At the r2SCAN level, molybdenum phosphide (I4<sub>1</sub>md, No. 109) shows a heat of formation of -0.67 eV atom⁻¹.